crystal  symmetry  case  functional  remark  result  experiment
tetragonal Sr2PdPt3Sb4  No. 115  neutral palladium-on-antimony antisite (site 3 of 3), vs. pure elements, 30 atoms/cell  DFT (r2SCAN)  -  E_f 1.74 eV  -
ZnV2O4  P3m1  neutral O interstitial, 42-atom cell, from the pure elements  r2SCAN+rVV10  doubtful: it includes the strain energy of another functional's geometry  E_f -0.09 eV  -
orthorhombic Al8PAs6Sb  No. 25  substitutional silicon impurity at the phosphorus site, 1-in-4 replacement  r2SCAN+SOC  doubtful: it includes the strain energy of another functional's geometry  substitutional energy 2.50 eV  -
tetragonal Ta2W2VC5  No. 139  -  PET-OMAD-S (machine-learned potential)  -  GH 145.9 GPa; Hill-averaged Young's modulus 378.7 GPa; elastic stiffness coefficient c11 511.8 GPa; elastic stiffness coefficient c12 290.6 GPa; elastic stiffness coefficient c13 163.1 GPa; elastic stiffness coefficient c33 559.0 GPa  -
tetragonal BaAu2InBi  No. 119  substitutional cadmium impurity at the indium site, 1-in-5 replacement  optPBE-vdW  -  density of electronic states g(E) within roughly 0.4 eV on either side of the Fermi level 0.510 states/eV per atom  -
rhombohedral MgIn8Bi6  No. 148  neutral vacancy on the indium sublattice (11-fold site), vs. pure elements, 30 atoms/cell  BEEF-vdW  doubtful: it includes the strain energy of another functional's geometry  E_f 0.00 eV  -
orthorhombic MnAl2  No. 70  neutral carbon interstitial, supercell of 24 atoms  DFT (r2SCAN)  doubtful  density of electronic states g(E) within roughly 0.4 eV on either side of the Fermi level 0.452 states/eV per atom; spin polarization near the Fermi level -27.54 %; total spin magnetic moment of the cell 10.8 μB; maximum local spin moment 2.789 μB  -
LuAlO3  Pnma  (001) surface, 5.1 Å film  DFT (PBEsol)  -  γ_surf 1.57 J m-2  -
B3 aluminum arsenide  -  substitutional copper impurity at the aluminum site, 1-in-16 replacement  mBJ  doubtful: the moment doesn't fit the electron count, so bands are partly filled on this k-mesh  calculated widest band gap in the vicinity of the Fermi level 1.732 eV; calculated ε(lowest unoccupied) − ε(highest occupied) 0.000 eV  undoped AlAs (F-43m): band gap = 2.17 eV (298 K)
hexagonal Y2Co12P7  No. 174  substitutional tantalum impurity at the yttrium site (15-fold site), 1-in-4 replacement  DFT (r2SCAN)  -  density of electronic states g(E) within roughly 0.4 eV on either side of the Fermi level 0.425 states/eV per atom; spin polarization near the Fermi level 13.05 %; maximum local spin moment 1.501 μB  -
monoclinic Si2S  No. 11  -  r2SCAN+rVV10  -  volume per atom 21.1 A^3/atom  -
monoclinic zirconium tritelluride  No. 11  nanosheet, 2-layer stack  SCAN+rVV10  doubtful  work function Φ 4.95 eV  -